r²SCAN gives the Rh-Ir-Pt compound RhIrPt in P3m1 a field gradient Vzz (Pt) of 2.69 ×10²¹ V/m² and a field gradient's asymmetry (Pt) of 0.00.

r²SCAN predicts that the Y-Pd-Pt compound YPd2Pt in P4/mmm has a field gradient Vzz (Pt) of -17.2 ×10²¹ V/m² and a field gradient's asymmetry (Pt) of 0.00.

r²SCAN+rVV10 gives barium platinum antimonide (Ba2PtSb3) in Fmmm a field gradient Vzz (Pt) of -19.3 ×10²¹ V/m² and a field gradient's asymmetry (Pt) of 0.74.

r²SCAN predicts that the Fe-Ni-Pt compound Fe4Ni7Pt in P-1 has a field gradient Vzz (Pt) of -2.07 ×10²¹ V/m² and a field gradient's asymmetry (Pt) of 0.41.

r²SCAN predicts that CsRbOsF6 in P312 has a field gradient Vzz (Os) of 46.0 ×10²¹ V/m², a field gradient's asymmetry (Os) of 0.12, a quadrupole coupling size (Os) of 957 MHz and a highest NQR line (Os) of 480 MHz.

r²SCAN predicts that IrZn in C2/m has a field gradient Vzz (Ir) of 5.57 ×10²¹ V/m², a field gradient's asymmetry (Ir) of 0.44, a quadrupole coupling size (Ir) of 110 MHz and a highest NQR line (Ir) of 56.7 MHz.

r²SCAN gives the Ba-Mg-Au compound BaMg4Au2 in P4_2/mnm a field gradient Vzz (Au) of 19.5 ×10²¹ V/m², a field gradient's asymmetry (Au) of 0.39, a quadrupole coupling size (Au) of 258 MHz and a highest NQR line (Au) of 132 MHz.

r²SCAN gives Na3Hg2RhO6 in C2/m a field gradient Vzz (Hg) of 22.4 ×10²¹ V/m², a field gradient's asymmetry (Hg) of 0.52, a quadrupole coupling size (Hg) of 210 MHz and a highest NQR line (Hg) of 110 MHz.

r²SCAN gives lanthanum platinum gold nitride (La6PtAu2N) in P2_1/c a field gradient Vzz (Au) of -15.2 ×10²¹ V/m², a field gradient's asymmetry (Au) of 0.96, a quadrupole coupling size (Au) of 202 MHz and a highest NQR line (Au) of 115 MHz.

r²SCAN gives the Rh-Ir compound Rh2Ir in I4/mmm a field gradient Vzz (Ir) of 1.31 ×10²¹ V/m², a field gradient's asymmetry (Ir) of 0.00, a quadrupole coupling size (Ir) of 25.8 MHz and a highest NQR line (Ir) of 12.9 MHz.

r²SCAN predicts that the Hf-Pt-Cu compound Hf2Pt9Cu in P4/mmm has a field gradient Vzz (Hf) of -1.32 ×10²¹ V/m², a quadrupole coupling size (Hf) of 108 MHz and a highest NQR line (Hf) of 23.1 MHz.

r²SCAN gives Y3OsO7 in C2221 a field gradient Vzz (Os) of 21.9 ×10²¹ V/m², a field gradient's asymmetry (Os) of 0.52, a quadrupole coupling size (Os) of 455 MHz and a highest NQR line (Os) of 237 MHz.